{"formula": "MoReS₂Te₂", "sg": "Imm2", "case": "(001) in-plane biaxial strain of +2.4%", "xc": "r2SCAN+rVV10", "theoretical band gap [eV]": 0.00}